Calculated properties

At the DFT (LDA) level, a TiAl2(010) slab (space group Cmmm) (d_slab = 12.1 Å) shows a surface formation energy of 1.92 J/m2.